thortveitite-type In2Ge2O7 (C2/m)
functional: r2SCAN+D3(BJ)
CBM effective mass: 0.26 mₑ

K3AuSn4 (Pmmn)
functional: PBEsol
CBM effective mass: 0.31 mₑ

LiVPtCd (No. 216)
functional: r2SCAN+rVV10
CBM effective mass: 0.44 mₑ

beta-AgGaO₂, +0.5% biaxial strain in the (100) plane
functional: PBEsol
remark: doubtful: the gap is so narrow that the bands may be inverted
CBM effective mass: 0.20 mₑ

NaAu₃ZrTe₄ (No. 111), -3.6% biaxial strain in the (100) plane
functional: r2SCAN
remark: doubtful
CBM effective mass: 0.74 mₑ

MgHg2ZnTe4 (Pmm2), -3% uniaxial strain along [001], other dimensions held
functional: PBEsol
CBM effective mass: 0.04 mₑ

Mg₂CdZnO₄ (No. 156), +2.4% biaxial strain in the (0001) plane
functional: HSE06
CBM effective mass: 0.34 mₑ

Ca₂BiNbO₆ (No. 12), -3% uniaxial strain along [010], other dimensions held
functional: r2SCAN
remark: doubtful
CBM effective mass: 0.54 mₑ

MgZn₅Te₆ (No. 156)
functional: HSE06
CBM effective mass: 0.13 mₑ

Ti4IrRh3As4 (P-43m)
functional: MN15-L
CBM effective mass: 0.62 mₑ

CuAsSeTe (No. 166)
functional: r2SCAN+D3(BJ)
CBM effective mass: 0.11 mₑ

CsZnP (No. 187)
functional: HSE06
CBM effective mass: 0.20 mₑ